First-principles data

r²SCAN predicts that the (10-10) surface plane of corundum-type Nb2Mg4O9 (outermost layer Mg2O2, subsurface O) has an O surface-atom displacement along the outward normal, referenced to the slab center of 0.01 Å and a Mg surface-atom displacement along the outward normal, referenced to the slab center of -0.27 Å.